DFT results

Crystal & Space group & System & Functional & Remark & Result \\
\hline
low-density amorphous InGaZnO$_{4}$ (5.53 g/cm³) & - & O atom (bonded to 1 Ga and 2 Zn at 1.91 to 1.97 Å), melt-quench model no. 2, without defects & HSE06 on r2SCAN geometries & such values missed their lab check; a learned potential made the glass & ¹⁷O QCC (C_Q) -3.52 MHz \\
α-quartz SiO2 & P3221 & vacancy of O next to a vacancy of O, charge +1, spin 1/2, about C1 symmetry, nucleus: Si with 2 O at 1.64 Å and 1 Si at 2.41 Å, with the most spin & PBEsol on HSE06 geometries & this charge is never the stable one & spin density integrated over the atom's Voronoi cell 0.627 electrons \\